hexagonal Li$_5$AsTe (P6$_3$/mmc) by r2SCAN+rVV10 → formation energy -0.95 eV/atom
Cs2SrCaBr6 (C2/m) by optB86b-vdW → formation energy -2.07 eV/atom
Heusler ScAu$_2$In by PBE → formation energy -0.63 eV/atom
orthorhombic Ni$_4$BeAs (Pmc2$_1$) by r2SCAN → formation energy -0.24 eV/atom
monoclinic Ga$_3$SbTe$_3$ (Cm) by r2SCAN+rVV10 → formation energy -0.32 eV/atom
cubic Mn$_3$GeN (Pm$\bar{3}$m) by r2SCAN → formation energy -0.37 eV/atom
cubic RbKPd (F$\bar{4}$3m) by r2SCAN+rVV10 → formation energy 0.15 eV/atom
rhombohedral Cr$_2$O$_3$ (R$\bar{3}$c) by PBE → formation energy -1.98 eV/atom [experiment: formation enthalpy -1128.4 kJ/mol (hexagonal, 298 K)]